First-principles data

| formula | functional | density [g/cm³] | energy above competing phases [meV/atom] | cohesive energy [eV/atom] | states at Fermi level [per eV per atom] | expt. |
|---|---|---|---|---|---|---|
| bcc Ta | DFT-r2SCAN | 16.68 | 10 | 7.90 | 1.22 | density = 16600 kg/m³ (at STP), cohesive energy = 187 kcal/mol (bcc, heat of sublimation) |